Crystal & Symmetry & Theory & Slope of ln(magnetic moment) vs. ln(volume) & Bulk modulus B [GPa] \\
\hline
cubic MoMnSb & F-43m & r2SCAN meta-GGA & 28.3 & 153 \\
tetragonal ScZr$_{4}$TiSi$_{4}$ & P4/m & r2SCAN meta-GGA & 2.18 & 131 \\